Calculations on the Hf(0001)/w-Al₀.₆₇Sc₀.₃₃N(0001)/Hf(0001) junction in short circuit (8 cation planes thick, ordered alloy with zigzag chains of the rarer cation, hcp Hf strained to fit the film, single domain, at the interface that the polarization points toward) with r2SCAN+rVV10 (remark: not checked against measurements; an interface reacted; the film reconstructed here) yield an interfacial Sc–Hf contact density (Sc in the film, Hf in the electrode) of 10.9 per nm², a shortest contact distance between film Sc and electrode Hf atoms of 3.08 Å and an avg. contact length, film Sc to electrode Hf of 3.11 Å.